DFT results

According to PBE0-D3(BJ)//ωB97X-D3(BJ), the gas-phase reaction IrCl3 + N2H4 → Ir(NH2NH)Cl2 + HCl (remark: the same calculation in ωB97M-V missed its lab check on activation energies; strong spin-orbit coupling is left out) has a transition-state enthalpy at 298 K (relative to the separated reactants, triplet path, step 1 of 2) of -63.4 kJ/mol. At the r2SCAN molecular dynamics level, the recoil ejection of HfF from the surface of fluorinated monoclinic HfO2(001) with 7.6 bridging F per nm², then modified by replacing O with 2 F at 5.7 per nm² (one trajectory at 0 K in a 1.06 nm² cell, HfF recoiling as a unit along the outward normal with 7.658 eV, having 2 Hf-O and 5 Hf-F bonds to the surface and its Hf 1.61 Å under the highest atom) (remark: may be off, as the trajectory didn't conserve energy well) shows a gain in potential energy (at 20.04 fs) of 0.99 eV, a gain in potential energy (at 41.04 fs) of 1.96 eV, a gain in potential energy (at 65.04 fs) of 3.01 eV, a gain in potential energy (at 98.04 fs) of 3.82 eV, a gain in potential energy (at 137.04 fs) of 4.69 eV and a gain in potential energy (at 188.04 fs) of 4.90 eV.